Simulation summary

Q: What does PET-OMAD-S (machine-learned potential) give for Ag substituting for Ru in RuIr (R-3m) (1 in 16)?
A: The ΔE_sub is 1.34 eV.

Task: estimate the rev-vdW-DF2 result for P substituting for Se (site 1 of 3) in SnPtSSe3 (P3m1) (1 in 12) (remark: doubtful: it includes the strain energy of another functional's geometry).
Answer: ΔE_sub 0.54 eV